Calculated properties

Formula  System  Functional  Remark  Surface energy σ (mean of both faces) [J/m^2]  Relative energy with the bulk monoclinic (P21/c) phase set to zero [meV per cation]  Unsigned vacuum potential jump ΔV_vac between opposite faces [eV]
m-HfO₂ (011) slab in vacuum (P21/c, 6 cation layers)  bare  PBEsol on r²SCAN+rVV10 geometries  not checked against measurements  1.63  631.6  0.00